Calculated properties

Calculations on gaseous HfCl2(NEtMe) (name: dichloro(ethylmethylamido)hafnium) with binary-encounter-Bethe (BEB) theory on Hartree-Fock orbitals with an ωB97M-V threshold (remark: not checked against measurements; Hartree-Fock's electronic state may differ from DFT's) yield a total cross section for ionization by electron impact at 8 eV of 0.195 Å², a total cross section for ionization by electron impact at 10 eV of 0.562 Å², a total cross section for ionization by electron impact at 12 eV of 1.08 Å², a total cross section for ionization by electron impact at 15 eV of 3.07 Å², a total cross section for ionization by electron impact at 20 eV of 7.67 Å² and a total cross section for ionization by electron impact at 30 eV of 14.0 Å².
With binary-encounter-Bethe (BEB) theory on Hartree-Fock orbitals with an ωB97M-V threshold, we obtain for gaseous HfCl2(NEt2) (name: dichloro(diethylamido)hafnium) (remark: not checked against measurements; Hartree-Fock's electronic state may differ from DFT's) a total cross section for ionization by electron impact at 8 eV of 0.207 Å², a total cross section for ionization by electron impact at 10 eV of 0.577 Å², a total cross section for ionization by electron impact at 12 eV of 1.10 Å², a total cross section for ionization by electron impact at 15 eV of 3.22 Å², a total cross section for ionization by electron impact at 20 eV of 8.36 Å² and a total cross section for ionization by electron impact at 30 eV of 15.5 Å².
With binary-encounter-Bethe (BEB) theory on Hartree-Fock orbitals with an ωB97M-V threshold, we obtain for gaseous Nb(OMe)2 (name: dimethoxoniobium) (remark: not checked against measurements; Hartree-Fock's electronic state may differ from DFT's) a total cross section for ionization by electron impact at 8 eV of 0.300 Å², a total cross section for ionization by electron impact at 10 eV of 0.839 Å², a total cross section for ionization by electron impact at 12 eV of 1.49 Å², a total cross section for ionization by electron impact at 15 eV of 2.98 Å², a total cross section for ionization by electron impact at 20 eV of 5.65 Å² and a total cross section for ionization by electron impact at 30 eV of 9.65 Å².
With binary-encounter-Bethe (BEB) theory on Hartree-Fock orbitals with an ωB97M-V threshold, we obtain for gaseous In(MeCp)Me (name: methyl(methylcyclopentadienyl)indium) (remark: not checked against measurements) a total cross section for ionization by electron impact at 8 eV of 0.295 Å², a total cross section for ionization by electron impact at 10 eV of 1.37 Å², a total cross section for ionization by electron impact at 12 eV of 2.69 Å², a total cross section for ionization by electron impact at 15 eV of 4.66 Å², a total cross section for ionization by electron impact at 20 eV of 8.98 Å² and a total cross section for ionization by electron impact at 30 eV of 15.1 Å².
Calculations on gaseous SnH2(PMe3) (name: dihydrido(trimethylphosphine)tin) with binary-encounter-Bethe (BEB) theory on Hartree-Fock orbitals with an ωB97M-V threshold (remark: not checked against measurements) yield a total cross section for ionization by electron impact at 8 eV of 0.317 Å², a total cross section for ionization by electron impact at 10 eV of 1.32 Å², a total cross section for ionization by electron impact at 12 eV of 2.76 Å², a total cross section for ionization by electron impact at 15 eV of 4.82 Å², a total cross section for ionization by electron impact at 20 eV of 8.69 Å² and a total cross section for ionization by electron impact at 30 eV of 13.9 Å².
Calculations on gaseous RuEt(CO) (name: carbonyl(ethyl)ruthenium) with binary-encounter-Bethe (BEB) theory on Hartree-Fock orbitals with an ωB97M-V threshold (remark: not checked against measurements; Hartree-Fock's electronic state may differ from DFT's) yield a total cross section for ionization by electron impact at 8 eV of 0.0673 Å², a total cross section for ionization by electron impact at 10 eV of 0.427 Å², a total cross section for ionization by electron impact at 12 eV of 1.39 Å², a total cross section for ionization by electron impact at 15 eV of 2.85 Å², a total cross section for ionization by electron impact at 20 eV of 5.72 Å² and a total cross section for ionization by electron impact at 30 eV of 10.0 Å².
Calculations on gaseous InH2(AsH3) (name: (arsine)dihydridoindium) with binary-encounter-Bethe (BEB) theory on Hartree-Fock orbitals with an ωB97M-V threshold (remark: not checked against measurements) yield a total cross section for ionization by electron impact at 8 eV of 0.359 Å², a total cross section for ionization by electron impact at 10 eV of 0.871 Å², a total cross section for ionization by electron impact at 12 eV of 1.65 Å², a total cross section for ionization by electron impact at 15 eV of 3.01 Å², a total cross section for ionization by electron impact at 20 eV of 5.52 Å² and a total cross section for ionization by electron impact at 30 eV of 8.35 Å².
Calculations on gaseous BCl2(OH2) (name: aquadichloroboron) with binary-encounter-Bethe (BEB) theory on Hartree-Fock orbitals with an ωB97M-V threshold (remark: not checked against measurements) yield a total cross section for ionization by electron impact at 8 eV of 0.125 Å², a total cross section for ionization by electron impact at 10 eV of 0.435 Å², a total cross section for ionization by electron impact at 12 eV of 0.718 Å², a total cross section for ionization by electron impact at 15 eV of 1.91 Å², a total cross section for ionization by electron impact at 20 eV of 4.25 Å² and a total cross section for ionization by electron impact at 30 eV of 7.47 Å².
With binary-encounter-Bethe (BEB) theory on Hartree-Fock orbitals with an ωB97M-V threshold, we obtain for gaseous Rh(NMe2)3 (name: tris(dimethylamido)rhodium) (remark: not checked against measurements; Hartree-Fock's electronic state may differ from DFT's) a total cross section for ionization by electron impact at 8 eV of 0.287 Å², a total cross section for ionization by electron impact at 10 eV of 0.949 Å², a total cross section for ionization by electron impact at 12 eV of 2.16 Å², a total cross section for ionization by electron impact at 15 eV of 4.49 Å², a total cross section for ionization by electron impact at 20 eV of 10.4 Å² and a total cross section for ionization by electron impact at 30 eV of 19.4 Å².
With binary-encounter-Bethe (BEB) theory on Hartree-Fock orbitals with an ωB97M-V threshold, we obtain for gaseous SiH2(NSi2H6) (name: (disilylamido)dihydridosilicon) (remark: not checked against measurements) a total cross section for ionization by electron impact at 8 eV of 0.0514 Å², a total cross section for ionization by electron impact at 10 eV of 0.389 Å², a total cross section for ionization by electron impact at 12 eV of 0.744 Å², a total cross section for ionization by electron impact at 15 eV of 2.14 Å², a total cross section for ionization by electron impact at 20 eV of 5.51 Å² and a total cross section for ionization by electron impact at 30 eV of 10.2 Å².
With binary-encounter-Bethe (BEB) theory on Hartree-Fock orbitals with an ωB97M-V threshold, we obtain for gaseous RuMe(CO) (name: carbonyl(methyl)ruthenium) (remark: not checked against measurements; Hartree-Fock's electronic state may differ from DFT's) a total cross section for ionization by electron impact at 8 eV of 0.0413 Å², a total cross section for ionization by electron impact at 10 eV of 0.332 Å², a total cross section for ionization by electron impact at 12 eV of 1.14 Å², a total cross section for ionization by electron impact at 15 eV of 2.49 Å², a total cross section for ionization by electron impact at 20 eV of 4.97 Å² and a total cross section for ionization by electron impact at 30 eV of 8.49 Å².
Calculations on gaseous RuCpMe(CO) (name: carbonyl(cyclopentadienyl)(methyl)ruthenium) with binary-encounter-Bethe (BEB) theory on Hartree-Fock orbitals with an ωB97M-V threshold (remark: not checked against measurements; Hartree-Fock's electronic state may differ from DFT's) yield a total cross section for ionization by electron impact at 8 eV of 0.0821 Å², a total cross section for ionization by electron impact at 10 eV of 0.606 Å², a total cross section for ionization by electron impact at 12 eV of 1.67 Å², a total cross section for ionization by electron impact at 15 eV of 3.61 Å², a total cross section for ionization by electron impact at 20 eV of 7.82 Å² and a total cross section for ionization by electron impact at 30 eV of 14.4 Å².
With binary-encounter-Bethe (BEB) theory on Hartree-Fock orbitals with an ωB97M-V threshold, we obtain for gaseous LuMe2 (name: dimethyllutetium) (remark: not checked against measurements; Hartree-Fock's electronic state may differ from DFT's) a total cross section for ionization by electron impact at 8 eV of 0.599 Å², a total cross section for ionization by electron impact at 10 eV of 1.15 Å², a total cross section for ionization by electron impact at 12 eV of 1.97 Å², a total cross section for ionization by electron impact at 15 eV of 3.32 Å², a total cross section for ionization by electron impact at 20 eV of 5.83 Å² and a total cross section for ionization by electron impact at 30 eV of 8.74 Å².
Calculations on gaseous C5Me5H (name: pentamethylcyclopentadiene) with binary-encounter-Bethe (BEB) theory on Hartree-Fock orbitals with an ωB97M-V threshold (remark: not checked against measurements) yield a total cross section for ionization by electron impact at 8 eV of 0.215 Å², a total cross section for ionization by electron impact at 10 eV of 0.797 Å², a total cross section for ionization by electron impact at 12 eV of 1.53 Å², a total cross section for ionization by electron impact at 15 eV of 3.30 Å², a total cross section for ionization by electron impact at 20 eV of 8.50 Å² and a total cross section for ionization by electron impact at 30 eV of 16.3 Å².
With binary-encounter-Bethe (BEB) theory on Hartree-Fock orbitals with an ωB97M-V threshold, we obtain for gaseous PtMe(cod) (name: (1,5-cyclooctadiene)(methyl)platinum) (remark: not checked against measurements; Hartree-Fock's electronic state may differ from DFT's) a total cross section for ionization by electron impact at 8 eV of 0.341 Å², a total cross section for ionization by electron impact at 10 eV of 0.854 Å², a total cross section for ionization by electron impact at 12 eV of 2.03 Å², a total cross section for ionization by electron impact at 15 eV of 4.82 Å², a total cross section for ionization by electron impact at 20 eV of 10.7 Å² and a total cross section for ionization by electron impact at 30 eV of 19.5 Å².
Calculations on gaseous Zr(MeCp)Me (name: methyl(methylcyclopentadienyl)zirconium) with binary-encounter-Bethe (BEB) theory on Hartree-Fock orbitals with an ωB97M-V threshold (remark: not checked against measurements; Hartree-Fock's electronic state may differ from DFT's) yield a total cross section for ionization by electron impact at 8 eV of 0.797 Å², a total cross section for ionization by electron impact at 10 eV of 1.93 Å², a total cross section for ionization by electron impact at 12 eV of 3.55 Å², a total cross section for ionization by electron impact at 15 eV of 5.92 Å², a total cross section for ionization by electron impact at 20 eV of 10.5 Å² and a total cross section for ionization by electron impact at 30 eV of 16.8 Å².
Calculations on gaseous Ir(iPr-amd) (name: (N,N'-diisopropylacetamidinato)iridium) with binary-encounter-Bethe (BEB) theory on Hartree-Fock orbitals with an ωB97M-V threshold (remark: not checked against measurements; Hartree-Fock's electronic state may differ from DFT's) yield a total cross section for ionization by electron impact at 8 eV of 0.899 Å², a total cross section for ionization by electron impact at 10 eV of 2.28 Å², a total cross section for ionization by electron impact at 12 eV of 3.86 Å², a total cross section for ionization by electron impact at 15 eV of 6.93 Å², a total cross section for ionization by electron impact at 20 eV of 13.6 Å² and a total cross section for ionization by electron impact at 30 eV of 23.4 Å².
With binary-encounter-Bethe (BEB) theory on Hartree-Fock orbitals with an ωB97M-V threshold, we obtain for gaseous Ga(NH3) (name: amminegallium) (remark: not checked against measurements) a total cross section for ionization by electron impact at 8 eV of 1.83 Å², a total cross section for ionization by electron impact at 10 eV of 2.73 Å², a total cross section for ionization by electron impact at 12 eV of 3.60 Å², a total cross section for ionization by electron impact at 15 eV of 4.59 Å², a total cross section for ionization by electron impact at 20 eV of 5.83 Å² and a total cross section for ionization by electron impact at 30 eV of 7.26 Å².
With binary-encounter-Bethe (BEB) theory on Hartree-Fock orbitals with an ωB97M-V threshold, we obtain for gaseous Zn(NHtBu)2 (name: bis(tert-butylamido)zinc) (remark: not checked against measurements) a total cross section for ionization by electron impact at 8 eV of 0.0132 Å², a total cross section for ionization by electron impact at 10 eV of 0.471 Å², a total cross section for ionization by electron impact at 12 eV of 1.10 Å², a total cross section for ionization by electron impact at 15 eV of 3.25 Å², a total cross section for ionization by electron impact at 20 eV of 9.17 Å² and a total cross section for ionization by electron impact at 30 eV of 18.2 Å².
Calculations on gaseous Sn(iPr) (name: isopropyltin) with binary-encounter-Bethe (BEB) theory on Hartree-Fock orbitals with an ωB97M-V threshold (remark: not checked against measurements) yield a total cross section for ionization by electron impact at 8 eV of 0.492 Å², a total cross section for ionization by electron impact at 10 eV of 1.53 Å², a total cross section for ionization by electron impact at 12 eV of 2.50 Å², a total cross section for ionization by electron impact at 15 eV of 4.00 Å², a total cross section for ionization by electron impact at 20 eV of 6.91 Å² and a total cross section for ionization by electron impact at 30 eV of 10.6 Å².
Calculations on gaseous NbF (name: niobium monofluoride) with binary-encounter-Bethe (BEB) theory on Hartree-Fock orbitals with an ωB97M-V threshold (remark: not checked against measurements; Hartree-Fock's electronic state may differ from DFT's) yield a total cross section for ionization by electron impact at 8 eV of 0.181 Å², a total cross section for ionization by electron impact at 10 eV of 0.771 Å², a total cross section for ionization by electron impact at 12 eV of 1.53 Å², a total cross section for ionization by electron impact at 15 eV of 2.45 Å², a total cross section for ionization by electron impact at 20 eV of 3.72 Å² and a total cross section for ionization by electron impact at 30 eV of 5.24 Å².
Calculations on gaseous Ru(CO)3(CNMe) (name: tricarbonyl(methyl isocyanide)ruthenium) with binary-encounter-Bethe (BEB) theory on Hartree-Fock orbitals with an ωB97M-V threshold (remark: not checked against measurements; Hartree-Fock's electronic state may differ from DFT's) yield a total cross section for ionization by electron impact at 8 eV of 0.116 Å², a total cross section for ionization by electron impact at 10 eV of 0.703 Å², a total cross section for ionization by electron impact at 12 eV of 1.62 Å², a total cross section for ionization by electron impact at 15 eV of 2.97 Å², a total cross section for ionization by electron impact at 20 eV of 6.08 Å² and a total cross section for ionization by electron impact at 30 eV of 12.0 Å².
Calculations on gaseous Mo(EtCp) (name: (ethylcyclopentadienyl)molybdenum) with binary-encounter-Bethe (BEB) theory on Hartree-Fock orbitals with an ωB97M-V threshold (remark: not checked against measurements; Hartree-Fock's electronic state may differ from DFT's) yield a total cross section for ionization by electron impact at 8 eV of 0.835 Å², a total cross section for ionization by electron impact at 10 eV of 1.89 Å², a total cross section for ionization by electron impact at 12 eV of 3.27 Å², a total cross section for ionization by electron impact at 15 eV of 5.48 Å², a total cross section for ionization by electron impact at 20 eV of 9.85 Å² and a total cross section for ionization by electron impact at 30 eV of 16.0 Å².
Calculations on gaseous BMe2(AsH3) (name: (arsine)dimethylboron) with binary-encounter-Bethe (BEB) theory on Hartree-Fock orbitals with an ωB97M-V threshold (remark: not checked against measurements) yield a total cross section for ionization by electron impact at 8 eV of 0.777 Å², a total cross section for ionization by electron impact at 10 eV of 1.34 Å², a total cross section for ionization by electron impact at 12 eV of 1.81 Å², a total cross section for ionization by electron impact at 15 eV of 3.07 Å², a total cross section for ionization by electron impact at 20 eV of 6.32 Å² and a total cross section for ionization by electron impact at 30 eV of 10.5 Å².
Calculations on gaseous HfCl2Br (name: bromodichlorohafnium) with binary-encounter-Bethe (BEB) theory on Hartree-Fock orbitals with an ωB97M-V threshold (remark: not checked against measurements; Hartree-Fock's electronic state may differ from DFT's) yield a total cross section for ionization by electron impact at 8 eV of 0.00395 Å², a total cross section for ionization by electron impact at 10 eV of 0.260 Å², a total cross section for ionization by electron impact at 12 eV of 0.502 Å², a total cross section for ionization by electron impact at 15 eV of 2.23 Å², a total cross section for ionization by electron impact at 20 eV of 5.92 Å² and a total cross section for ionization by electron impact at 30 eV of 10.3 Å².
Calculations on gaseous CrMe (name: methylchromium) with binary-encounter-Bethe (BEB) theory on Hartree-Fock orbitals with an ωB97M-V threshold (remark: not checked against measurements; Hartree-Fock's electronic state may differ from DFT's) yield a total cross section for ionization by electron impact at 8 eV of 0.146 Å², a total cross section for ionization by electron impact at 10 eV of 0.536 Å², a total cross section for ionization by electron impact at 12 eV of 1.10 Å², a total cross section for ionization by electron impact at 15 eV of 2.04 Å², a total cross section for ionization by electron impact at 20 eV of 3.63 Å² and a total cross section for ionization by electron impact at 30 eV of 5.54 Å².
With binary-encounter-Bethe (BEB) theory on Hartree-Fock orbitals with an ωB97M-V threshold, we obtain for gaseous Sn(OMe) (name: methoxotin) (remark: not checked against measurements) a total cross section for ionization by electron impact at 8 eV of 0.406 Å², a total cross section for ionization by electron impact at 10 eV of 0.986 Å², a total cross section for ionization by electron impact at 12 eV of 1.60 Å², a total cross section for ionization by electron impact at 15 eV of 2.73 Å², a total cross section for ionization by electron impact at 20 eV of 4.55 Å² and a total cross section for ionization by electron impact at 30 eV of 6.94 Å².
Calculations on gaseous SiCl(NMe2)2 (name: chlorobis(dimethylamido)silicon) with binary-encounter-Bethe (BEB) theory on Hartree-Fock orbitals with an ωB97M-V threshold (remark: not checked against measurements) yield a total cross section for ionization by electron impact at 8 eV of 0.141 Å², a total cross section for ionization by electron impact at 10 eV of 0.476 Å², a total cross section for ionization by electron impact at 12 eV of 1.17 Å², a total cross section for ionization by electron impact at 15 eV of 2.89 Å², a total cross section for ionization by electron impact at 20 eV of 7.38 Å² and a total cross section for ionization by electron impact at 30 eV of 14.2 Å².
With binary-encounter-Bethe (BEB) theory on Hartree-Fock orbitals with an ωB97M-V threshold, we obtain for gaseous CuCp(PH3) (name: (cyclopentadienyl)(phosphine)copper) (remark: not checked against measurements; Hartree-Fock's electronic state may differ from DFT's) a total cross section for ionization by electron impact at 8 eV of 0.264 Å², a total cross section for ionization by electron impact at 10 eV of 1.19 Å², a total cross section for ionization by electron impact at 12 eV of 2.03 Å², a total cross section for ionization by electron impact at 15 eV of 3.42 Å², a total cross section for ionization by electron impact at 20 eV of 6.44 Å² and a total cross section for ionization by electron impact at 30 eV of 11.2 Å².
Calculations on gaseous Co(allyl) (name: (allyl)cobalt) with binary-encounter-Bethe (BEB) theory on Hartree-Fock orbitals with an ωB97M-V threshold (remark: not checked against measurements; its ionization threshold is unsure; Hartree-Fock's electronic state may differ from DFT's) yield a total cross section for ionization by electron impact at 8 eV of 0.245 Å², a total cross section for ionization by electron impact at 10 eV of 0.821 Å², a total cross section for ionization by electron impact at 12 eV of 1.42 Å², a total cross section for ionization by electron impact at 15 eV of 2.62 Å², a total cross section for ionization by electron impact at 20 eV of 4.79 Å² and a total cross section for ionization by electron impact at 30 eV of 7.91 Å².
Calculations on gaseous SnH2(iPr) (name: dihydrido(isopropyl)tin) with binary-encounter-Bethe (BEB) theory on Hartree-Fock orbitals with an ωB97M-V threshold (remark: not checked against measurements) yield a total cross section for ionization by electron impact at 8 eV of 0.0707 Å², a total cross section for ionization by electron impact at 10 eV of 0.478 Å², a total cross section for ionization by electron impact at 12 eV of 1.13 Å², a total cross section for ionization by electron impact at 15 eV of 2.62 Å², a total cross section for ionization by electron impact at 20 eV of 5.71 Å² and a total cross section for ionization by electron impact at 30 eV of 9.90 Å².
Calculations on gaseous SnMe(SiH3) (name: methyl(silyl)tin) with binary-encounter-Bethe (BEB) theory on Hartree-Fock orbitals with an ωB97M-V threshold (remark: not checked against measurements) yield a total cross section for ionization by electron impact at 8 eV of 0.00755 Å², a total cross section for ionization by electron impact at 10 eV of 0.808 Å², a total cross section for ionization by electron impact at 12 eV of 1.86 Å², a total cross section for ionization by electron impact at 15 eV of 3.57 Å², a total cross section for ionization by electron impact at 20 eV of 6.67 Å² and a total cross section for ionization by electron impact at 30 eV of 10.4 Å².